DFT results

Formula & Case & Theory & Remark & Result \\
\hline
electron-attachment-induced cleavage of vapor-phase CF3CHFCF3 into neutral CF3CHCF3 and the atomic fluorine anion & parent molecule: 1,1,1,2,3,3,3-heptafluoropropane & B2GP-PLYP-D3(BJ)//ωB97X-D3(BJ) & not checked against measurements & reaction threshold energy from thermochemistry at 0 K 1.19 eV \\
I41/amd TiO2 (anatase) as a freestanding (001) slab 6 cation layers thick & 2×2 cell of area 57 Å², 3 O on each side replaced one-for-one with NH & one-shot HSE06 on r²SCAN+rVV10 orbitals and geometries & not checked against measurements; sensitive to the arrangement of H; one-shot gaps come out too wide in this compound; the k-mesh can miss a band edge & EA (average of both surfaces) 3.35 eV; calculated VBM–CBM gap (counting any surface states) 2.66 eV \\
CH3 adlayer on the Rh(211) surface & slab area 1.07 × 10⁻¹⁴ cm² per cell & RPBE//rev-vdW-DF2 & at best metastable in rev-vdW-DF2 & average E_ads at 11.2 adsorbates/nm², negative for exothermic adsorption -0.96 eV \\
In-Ga-Zn oxide (amorphous, 4:2:3 metal atomic ratio) & In atom (bonded to 6 O; 3.45 Å from the defect) at interstitial H (charge -1; as H on metal; nearest metals In at 1.8 Å, In at 2.1 Å, Zn at 2.5 Å, Ga at 2.5 Å and Zn at 3.2 Å) & r²SCAN & such values missed their lab check, which had only other elements; a learned potential made the glass; usually not the lowest form at this charge; the sign means little, as η is near 1 & C_Q(¹¹⁵In) -194 MHz; ηQ 0.95 \\
slab model of the orthorhombic Pca21 ZrO2 (110) surface (free-standing, 8 cation layers) & polar axis ∥ c, surface O-to-F exchange (2 F per O) at a coverage of 1 exchanged O per 37 Å² on each face & LDA on r²SCAN+rVV10 geometries & not checked against measurements & surface formation energy (mean of both faces, relative to the crystal and free HF and H2O at 0 K) 0.42 J/m2; E − E_ref (ref.: bulk monoclinic P21/c with isolated HF and H2O at 0 K) 161.8 meV per cation; relative energy of the parent bulk polymorph, referenced to bulk monoclinic P21/c 40.1 meV per cation; ΔE per O → 2 F exchange vs. the bare slab (HF in, H2O out, negative if favorable) -3.023 eV; abs(E_vac(top face) − E_vac(bottom face)) 0.00 eV \\
TS(Pt(CH3)2(CO) + Si2H6 → Pt(SiH3)2(CH3)2(CO), gas-phase oxidative addition) & singlet-state reaction & ωB97X-D3(BJ) & - & imaginary frequency magnitude 351 cm^-1; overall charge on the first reactant's atoms by Hirshfeld (stockholder) partitioning 0.05 e \\
In-Ga-Zn oxide (amorphous, 2:1:1 metal atomic ratio) & O atom (bonded to 1 In, 1 Ga and 2 Zn; 3.16 Å from the defect) at an O vacancy holding one H (charge -1; as H on metal; the missing O was bonded to 1 In and 2 Ga; nearest metals Ga at 1.9 Å, In at 2.0 Å, Ga at 2.7 Å, Zn at 3.1 Å and Zn at 3.3 Å) & r²SCAN & such values missed their lab check; a learned potential made the glass; it may ionize in a larger cell; metals trap two of the electrons, and in HSE06 such forms are almost never as stable as charge +1 & ¹⁷O quadrupole coupling C_Q (eQV_zz/h) 2.02 MHz; ηQ 0.81 \\
amorphous SiO2 with 4.1 F per nm² & etch step (*O)SiF3 + HF(g) + HF(g) → *OH + HF(g) + SiF4(g) (HF breaking the last Si-O back bond, with a second HF as the proton's relay; once the site has reacted with 1 HF), at the Si that starts bonded to F at 1.56, F at 1.57, F at 1.57 and O at 1.61 Å, whose 1.61 Å bond breaks, 1.45 nm² cell & HSE06-D3(BJ)//r²SCAN+rVV10 with a CCSD(T) cluster correction & r2SCAN+rVV10 missed its lab check on barriers; one patch of a glass that a learned potential made; one site of one small amorphous model; the surface is metastable, as it has a lower form & energy barrier from the adsorbed reactants to the transition state 1.02 eV; ΔETS vs. isolated reactants 0.44 eV; reverse activation energy relative to the adsorbed products 1.25 eV; effective activation energy Ea,eff (largest rise from any state to any subsequent state, desorption included) 1.02 eV \\
wurtzite BeO & fluorine-on-oxygen substitution, defects of charge +1 at 1×10²⁰ cm⁻³, no scattering by free electrons or holes, mean over crystal directions & PBEsol (partly with r²SCAN force constants) + T-matrix and Boltzmann transport & the same calculation in r2SCAN missed its lab check on dopants that give free carriers; the defect's scattering is probably a little low & κ_lat at 300 K with boundary scattering (L = 20 nm) 48.4 W m-1 K-1; κ_lat at 300 K with boundary scattering (L = 100 nm) 115 W m-1 K-1; κ_lat at 300 K with boundary scattering (L = 1000 nm) 197 W m-1 K-1 \\
wurtzite GaN with 41.7% Sc on the cation sublattice & unstressed, disorder represented by a single Ga28Sc20N48 quasirandom cell & r²SCAN+rVV10 & - & average Born effective charge of Ga perpendicular to the c axis 2.74 e; average cc component of the Born effective charge tensor of Ga 2.83 e; average Born effective charge of Sc perpendicular to the c axis 3.04 e; average cc component of the Born effective charge tensor of Sc 3.28 e; average Born effective charge of N perpendicular to the c axis -2.87 e; average cc component of the Born effective charge tensor of N -3.02 e \\
gas-phase TaF4(NCO) fragmenting into TaF3(NCO) and atomic fluorine & - & PBE0-D3(BJ)//ωB97X-D3(BJ) & not checked against measurements & energy required to break the bond at T = 0 K 5.82 eV \\
gas-phase dissociative electron attachment e⁻ + nBu → C2H5⁻ + C2H4 & parent molecule: butyl radical & CCSD(T)//ωB97X-D3(BJ) & not checked against measurements & reaction threshold energy from thermochemistry at 0 K 1.13 eV \\
gas-phase ion-pair formation e⁻ + RhCp(CO)(OH2) → RhCp(OH2)⁻ (as loosely held pieces) + CO⁺ + e⁻ & - & ωB97M-V//ωB97X-D3(BJ) & not checked against measurements & reaction threshold energy from thermochemistry at 0 K 15.76 eV \\
WOCl2(ads) → WCl2(ads) + O(ads) on the W(110) surface & - & rev-vdW-DF2 & this method puts whole depositions too far uphill & ΔrE for separately adsorbed species -0.92 eV \\
Si(100)(2×1) saturated with one NH2/H pair per dimer (all NH2 on one side of the row) & reaction Si-H* + SiMe3(NMe2) → Si-NMe2* + SiHMe3 (SiMe3(NMe2) = (dimethylamino)trimethylsilane), 1.18 nm² periodic slab, gas held at 10 Pa & transition-state theory on HSE06-D3(BJ)//r²SCAN+rVV10 & r2SCAN+rVV10 missed its lab check on sticking probabilities; a higher saddle may lie on the way; an unconfirmed saddle; from a constrained structure, not a true saddle; with estimated vibrations & log10 k_fwd (k_fwd in s⁻¹, adsorbed reactant) at 250 °C -4.5 \\
Pb/1H-MoSe2 monolayer with one upper-face Se monovacancy (one Pb atom, no substrate) & in its adsorbed configuration, reached from the upper face & r²SCAN+rVV10 & this method missed its lab check & signed height from the midplane of the layer, positive above 2.40 angstrom \\